In3 Na1 (221) (Pm-3m, No. 221) | r2SCAN | work function Φ 3.50 eV
Au2 Mo1 O6 Ru1 (C2, No. 5) | r2SCAN | formation enthalpy -1.04 eV per atom
Mo1 N2 (P-6m2, No. 187) | r2SCAN | net spin moment 0.00 μB/atom
WC-type TaAs | PBEsol | bulk modulus K 188 GPa